Calculated properties

Within HSE06 on r2SCAN geometries, an In atom (bonded to 5 O at 2.06 to 2.51 Å) in InGaZnO4 in the amorphous phase (quenched sample no. 4, free of defects) (remark: such values missed their lab check, which had only other elements; a learned potential made the glass) is found to have a quadrupole coupling C_Q of ¹¹⁵In of 307 MHz.